Simulation summary

1. α-cristobalite SiO2(101) surface with 4.9 single silanol groups per nm², band of the twist of CH2 bonded to C and N (mixed with the twist of CH2 bonded to two C; the lower in wavenumber of 2 such; one mode per cell) at the reacting site after the step O-H* + SiMe3(NC4H8) → O-SiMe2(NC4H8)* + CH4, in-plane cell area of 1.6 nm²: r2SCAN+rVV10 (remark: not checked against measurements; the product may have lower forms) per-cell infrared absorption intensity for light polarized normal to the surface 1.3 km/mol
2. otherwise hydrogen-terminated Si(110) surface, band of the Si-Cl stretch of Cl bonded to Si (mixed with the motion of the slab's own bonds; one mode per cell) at the reacting site after the step SiCl4(g) → SiCl3* + Cl* (at two bonded surface atoms (bare Si and bare Si)), in-plane cell area of 1.3 nm²: rev-vdW-DF2 (remark: not checked against measurements; the product may have lower forms) per-cell infrared absorption intensity for light polarized normal to the surface 0.0 km/mol